| compound | space group | case | functional | remark | result |
|---|---|---|---|---|---|
| F_i in a-In-Ga-Zn-O (In:Ga:Zn = 1:1:4) | - | at a site where it rests at charge -1 as a fluoride ion, with F bonded to Zn at 2.10 Å, Zn at 2.19 Å, Zn at 2.24 Å, In at 2.49 Å, Fermi level at the conduction band minimum, against ½F2 | HISS | a learned potential made the glass; not checked against measurements; one site in one model; may include the glass's own relaxation; includes a lasting rearrangement of the glass | formation energy in charge state -1 -4.04 eV |
| Cu2O | Pn-3m | Mg on Cu's site next to Mg on Cu's site, charge +2, atom: Mg with 4 O at 1.94 to 2.12 Å, part of the defect | r2SCAN ΔSCF | such values missed their lab check, which had only other elements; the frozen core may make Mg's shifts 10 to 20% too large | Mg 2p core-level binding energy shift relative to substitutional Mg on the Cu site in charge state +1 0.51 eV; Mg 2p initial-state CLS vs. Mg_Cu (q = +1) 0.53 eV; final-state component of the Mg 2p CLS (vs. Mg_Cu with q = +1) -0.02 eV |
| bare (001) surface of monoclinic ZrO2 | - | C atom (in C2H5O; bonded to 3 H and C) of reacted EtOH (split into C2H5O (on Zr) and H (on O)), surface concentration Γ = 0.93 nm⁻² | r2SCAN ΔSCF on r2SCAN+rVV10 geometries | its lab check passed, but had no case like this; the surface is metastable, as it has a lower form; other products may be lower | C 1s core ionization energy (relative to the vacuum level of the surface with no adsorbate, calibrated using one experimental peak) 290.05 eV |
| HfO2 | Pca21 | Si on Hf's site next to interstitial O, charge -1, spin 1/2, about C1 symmetry, nucleus: O with 1 Si at 1.76 Å, 1 O at 1.98 Å and 2 Hf at 2.13 to 2.26 Å, part of the defect and with the most spin | r2SCAN on HSE06 geometries | this charge is never the stable one; the electron may be partly the host's own; in a test radical the isotropic part was over 25% off the all-electron value | a_iso(¹⁷O) -92.5 MHz; A_dip(¹⁷O) (A∥ = A_iso + 2A_dip) -79.8 MHz |
| 4H-silicon carbide | - | Si–F complex (Si_C–F_i), at the h site of C, total magnetic moment 0 μ_B for q = +1 and 1 μ_B for q = 0, metastable configuration for q = +1 | HISS | one charge is never the lowest (negative U); such values missed their lab check | structural relaxation energy of the q = +1 state from the atomic positions of the q = 0 state 1.83 eV |
| indium gallium zinc oxide (ZnInGaO4) | R3m, No. 160 | B at the O position (BO), ordered model, O site with 3×Ga + 1×Zn coordination, q = +3 e, B moves off the site into a vacancy-plus-interstitial-like geometry, carrier scattering neglected, 1×10²⁰ defects per cm³ | r2SCAN + T-matrix and Boltzmann transport | this method missed its lab check on dopants that give free carriers; the defect's scattering is probably a little low; the real, disordered material conducts heat much less well; its structure depends on the supercell's size | phonon thermal conductivity normal to the c-axis at 300 K 15.0 W m-1 K-1; phonon thermal conductivity parallel to the c-axis at T = 300 K 11.5 W m-1 K-1 |
| Zr-Pt-Ga compound ZrPtGa | P-62m, No. 189 | - | RPBE | the lattice has imaginary phonons at 295 K in one or more functionals | cell length a 7.231 Å; lattice parameter c 3.6249 Å |
| zinc-blende GaAs | F-43m | W on Ga's site, in its lowest form at each charge | DD-r2SCAN | - | relaxation volume in charge state +1 with the Fermi level at the valence band maximum 5.5 Å3; relaxation volume in charge state +1 with the Fermi level at the conduction band minimum 23.7 Å3; dE_f/dε_∥ ((001) biaxial strain, tension positive, charge state +1, EF = E_VBM) -29 meV/%; slope of defect formation energy vs. tensile strain, uniaxial stress along [110], charge +1, Fermi level at the valence band edge -14 meV/% |